Simulation summary

KNa2YCl6 in R3, rhombohedral, under biaxial strain of -3% in the (0001) plane | r²SCAN | computed lowest direct bandgap 5.877 eV
C10H8I2N2Pt in C2/c, monoclinic, at 1.5 GPa | HSE06+D3 | computed lowest direct bandgap 2.497 eV
Al2B2P3As in P3m1, trigonal | LDA (remark: doubtful: the gap is so narrow that the bands may be crossed or inverted) | computed lowest direct bandgap 0.380 eV
PbAg2SnS4 in I222, orthorhombic | HSE06 | computed lowest direct bandgap 1.646 eV
CO2 (carbon dioxide) in Pbcn, orthorhombic | HSE06+D3 | computed lowest direct bandgap 8.350 eV
Cd5Hg2STe6 in Cm, +2.4% biaxial strain in the (001) plane, other dimensions held | HSE06 | computed lowest direct bandgap 0.871 eV | average in-plane stress (tensile positive) 2.024 GPa
InAlO3 in R3c, rhombohedral | HSE06 | computed lowest direct bandgap 4.123 eV
H2Mg2O3 in P-3m1 | HSE06+D3(BJ) | computed lowest direct bandgap 5.610 eV
Ag2HgGeSe3Te in Cm | HSE06 | computed lowest direct bandgap 0.375 eV
SiC (carborundum) in P3m1, trigonal, under uniaxial strain of -2% in the [1-100] direction | B1WC | computed lowest direct bandgap 3.853 eV | median optical transition energy E_med 8.738 eV [lab value: unstrained SiC (cubic, F-43m): smallest direct gap = 6.0 eV (300 K)]
In5GaSe6 in Cm, monoclinic | N12-SX | computed lowest direct bandgap 1.315 eV
KAgPtF6 in P312, trigonal, under biaxial strain of -2% in the (0001) plane | OFR2 | computed lowest direct bandgap 2.080 eV
ordered Hg0.25Cd0.75S in R3m, rhombohedral | HSE06 | computed lowest direct bandgap 1.464 eV
Sn3Ti2SSe9 in P3m1, trigonal, at the lattice parameters of Sn3Zr2SSe9 | GW (G₀W₀@HSE06) | computed lowest direct bandgap 1.270 eV
BaGa2Se4 in Cccm, orthorhombic, under biaxial strain of +0.75% in the (010) plane | LDA | computed lowest direct bandgap 1.885 eV
ordered RbTe0.5Se0.5S2 in P1, triclinic, under uniaxial strain of +2.4% in the [001] direction | HSE03+SOC | computed lowest direct bandgap 1.822 eV